{"compound": "nickel germanate", "space_group": "Fd-3m", "system": "Cr incorporated on the Ni sublattice (Cr_{Ni}), sublattice concentration 1/8", "method": "r2SCAN meta-GGA", "substitution energy [eV]": -1.0}
{"compound": "silver(III) oxide", "space_group": "Fdd2", "system": "Cr incorporated on the Ag sublattice (Cr_{Ag}), sublattice concentration 1/12", "method": "DFT (PBEsol)", "remark": "doubtful: the cell isn't fully relaxed", "substitution energy [eV]": -4.9}
{"compound": "Pd12AgSn3", "space_group": "P4/mmm", "system": "Pb incorporated on the Sn sublattice (Pb_{Sn}) (site 1 of 2), sublattice concentration 1/6", "method": "HSE06 hybrid DFT", "substitution energy [eV]": 0.8}
{"compound": "AuAgS4", "space_group": "P2/c", "system": "As substituting for S (site 1 of 2), 1 in 16", "method": "DFT (PBEsol)", "substitution energy [eV]": 0.5}
{"compound": "Ge7Si7C2", "space_group": "P1", "system": "Sn substituting for Si (site 2 of 7), 1 in 14", "method": "rev-vdW-DF2", "remark": "doubtful: it includes the strain energy of another functional's geometry", "substitution energy [eV]": 0.7}
{"compound": "Mg3Nb6O11", "space_group": "P-3m1", "system": "Y incorporated on the Mg sublattice (Y_{Mg}) (6-fold site), sublattice concentration 1/6", "method": "MACE-MPA-0 (machine-learned potential)", "substitution energy [eV]": -0.6}
{"compound": "niobium monoxide", "space_group": "Pm-3m", "system": "Cl incorporated on the O sublattice (Cl_{O}), sublattice concentration 1/12", "method": "HSE06 hybrid DFT", "substitution energy [eV]": 5.6}
{"compound": "YMo2Si2C", "space_group": "P4/mmm", "system": "Ge incorporated on the Si sublattice (Ge_{Si}), sublattice concentration 1/16", "method": "r2SCAN+SOC", "remark": "doubtful: it includes the strain energy of another functional's geometry", "substitution energy [eV]": 0.3}
{"compound": "ordered Sn0.125Si0.875", "space_group": "Pmm2", "system": "P incorporated on the Si sublattice (P_{Si}) (site 4 of 7), sublattice concentration 1/28", "method": "PET-OMAD-S (machine-learned potential)", "substitution energy [eV]": 0.2}
{"compound": "La2PtAl3", "space_group": "R-3m", "system": "Zn substituting for Al, 1 in 12", "method": "TM", "remark": "doubtful: it includes the strain energy of another functional's geometry", "substitution energy [eV]": 0.4}
{"compound": "TiFe4In", "space_group": "F-43m", "system": "Sc substituting for Ti, 1 in 4", "method": "r2SCAN meta-GGA", "remark": "doubtful", "substitution energy [eV]": 0.1}
{"compound": "wurtzite-derived Mg2PN3", "system": "Fe incorporated on the P sublattice (Fe_{P}), sublattice concentration 1/6", "method": "TM", "remark": "doubtful: it includes the strain energy of another functional's geometry", "substitution energy [eV]": 4.7}
{"compound": "molybdenum diphosphide", "space_group": "Cmc2_1", "system": "Lu incorporated on the Mo sublattice (Lu_{Mo}), sublattice concentration 1/12", "method": "r2SCAN+SOC", "substitution energy [eV]": 0.3}
{"compound": "RuCo2Ni3Al6", "space_group": "Pmm2", "system": "Cu incorporated on the Ni sublattice (Cu_{Ni}) (next to 8 Al, 5 Ni and 1 Ru), sublattice concentration 1/6", "method": "r2SCAN meta-GGA", "substitution energy [eV]": 0.8}
{"compound": "calcium selenite", "space_group": "P2_1/c", "system": "Sb incorporated on the Se sublattice (Sb_{Se}), sublattice concentration 1/8", "method": "HSE06 hybrid DFT", "remark": "doubtful: two programs disagree under PBEsol", "substitution energy [eV]": 0.6}
{"compound": "Co6SiGe2", "space_group": "P-62m", "system": "Zn substituting for Ge, 1 in 6", "method": "r2SCAN+rVV10", "remark": "doubtful: it includes the strain energy of another functional's geometry", "substitution energy [eV]": 0.2}
{"compound": "K2CaHfSe4", "space_group": "P2/m", "system": "Sr incorporated on the K sublattice (Sr_{K}) (site 2 of 2), sublattice concentration 1/8", "method": "vdW-DF2", "remark": "doubtful: it includes the strain energy of another functional's geometry", "substitution energy [eV]": -1.1}
{"compound": "tricopper silicide", "space_group": "C2/m", "system": "In incorporated on the Si sublattice (In_{Si}), sublattice concentration 1/8", "method": "r2SCAN meta-GGA", "substitution energy [eV]": 0.4}
{"compound": "InGa3Al2N6", "space_group": "Pmm2", "system": "O incorporated on the N sublattice (O_{N}) (site 2 of 4), sublattice concentration 1/12", "method": "r2SCAN+rVV10", "remark": "doubtful: it includes the strain energy of another functional's geometry", "substitution energy [eV]": -1.2}
{"compound": "ordered Cd0.375Hg0.625Se", "space_group": "Pm", "system": "Zn incorporated on the Cd sublattice (Zn_{Cd}) (site 1 of 3), sublattice concentration 1/6", "method": "HSE06 hybrid DFT", "substitution energy [eV]": -0.1}
{"compound": "Ba2Ca2As2O", "space_group": "I4/mmm", "system": "Ge incorporated on the As sublattice (Ge_{As}), sublattice concentration 1/10", "method": "DFT (PBEsol)", "substitution energy [eV]": 2.2}
{"compound": "tungsten digermanide", "space_group": "I4/mmm", "system": "Au incorporated on the W sublattice (Au_{W}), sublattice concentration 1/9", "method": "optB88-vdW", "substitution energy [eV]": 1.5}
{"compound": "ilmenite-type CuVO3", "space_group": "R-3", "system": "Sr incorporated on the vanadium sublattice (Sr_{V}), sublattice concentration 1/8", "method": "DFT (PBEsol)", "substitution energy [eV]": 2.0}
{"compound": "Ir5Rh3", "space_group": "Cmmm", "system": "Ag substituting for Rh (next to 10 Ir and 2 Rh), 1 in 12", "method": "DFT (PBEsol)", "substitution energy [eV]": 1.6}